Calculated properties

* fluorinated monoclinic HfO$_{2}$($\bar{1}$11) with 18.3 × 10¹⁴ F atoms/cm², one impact of a neutral 75 eV Ar atom, incident along the normal, on a line that passes 1.14 Å from F 1.0 Å above the top and 1.30 Å from Hf 0.5 Å below the top, slab at 0 K: r²SCAN molecular dynamics (remark: one trajectory, not a mean) maximum depth d$_{max}$ of Ar below the topmost host atom (negative above it) 2.17 Å, smallest projectile–F internuclear distance during the collision 1.50 Å, smallest projectile–Hf internuclear distance during the collision 1.73 Å, smallest projectile–O internuclear distance during the collision 1.38 Å, maximum O recoil energy in the slab 17.85 eV, maximum Hf recoil energy in the slab 6.15 eV
* (100)-oriented silicon with 8.5 × 10¹⁴ fluorine atoms/cm² added to its bare p(2×2) asymmetric-dimer surface, one impact of a neutral 25 eV Ar atom, incident along the normal, aimed at a point 0.1 Å from the highest Si atom, on a line that passes 0.78 Å from F 1.4 Å above the top and 0.10 Å from Si at the top, slab at 0 K: r²SCAN molecular dynamics (remark: one trajectory, not a mean) maximum depth d$_{max}$ of Ar below the topmost host atom (negative above it) -1.28 Å, smallest projectile–F internuclear distance during the collision 1.63 Å, smallest projectile–Si internuclear distance during the collision 1.98 Å, maximum Si recoil energy in the slab 3.72 eV, maximum F recoil energy in the slab 13.19 eV